DFT results

We ran SevenNet-l3i5 (machine-learned potential) on tetragonal Ba2YCu3O8 (P4/mmm, tetragonal) ((001) biaxial strain, ε = -2%) and found that its cell volume per atom is 12.5 Å^3/atom.